Computed values

At the r2SCAN+rVV10 level, RbNaS (P4/nmm) shows a formation enthalpy of -1.30 eV per atom.
According to r2SCAN meta-GGA, FLiBe (Pnma) has an electronic part of the relative permittivity (ε_el) of 1.92.
At the r2SCAN meta-GGA level, RhBe2 (I4/mmm) shows a calculated E_gap of 0.00 eV. As measured, RhBe2 (phase not stated) has a band gap of 0 eV (a metal, no gap).
At the optB86b-vdW level, Ca2Ga2O2Se3 (P-3m1) shows a ρ_calc of 4.31 g/cm^3, an E_compound − E_competing phases of 29 meV per atom and a density of states at the Fermi level of 0.04 per eV per atom.
According to r2SCAN meta-GGA, Na2BeB2O5 (C2) has an electronic part of the relative permittivity (ε_el) of 2.29, a minimum optical vibrational frequency of 64 cm^-1, a highest zone-centre phonon wavenumber with the longitudinal-optical (LO) correction of 1515 cm^-1 and an inverse effective dielectric constant (1/ε_∞ − 1/ε_0) of 0.273.
According to RPBE, KNaCl2 (Imma) (compare: mixture) has a V_0 (RPBE) of 30.49 A^3/atom and an energy of formation E_f at the RPBE level of -1.840 eV per atom.
At the DFT (PBEsol) level, ScAl2Te4 (R-3m) shows a ρ_calc of 4.80 g/cm^3 and a density of states at the Fermi level of 0.43 per eV per atom.
At the r2SCAN+rVV10 level, AcSbTe3S (P4/nmm) shows a magnetic moment per atom of 0.00 μB/atom.